DFT results

interstitial H at the metastable form of the coincidence interface of IrAl(110) with O-terminated α-quartz SiO2(0001), most stable interstitial site, one solute atom per 1.27 nm², matched at 10:6 surface cells, rotated by 0°, SiO2 strained by 1.4% and -0.6% by DFT (r2SCAN) (remark: not checked against measurements; an idealized interface, with no sites tried inside the SiO2; the partner has distorted; the clean interface may be only metastable; the host has moments that may be an artifact) → energy of the segregated solute minus that of the solute at an interstitial site in bulk IrAl -2.69 eV